Cd2Be2SSe3 [P3m1] was studied in DFT (PBEsol) (remark: without LO-TO splitting), where its highest zone-center phonon equals 592 cm-1.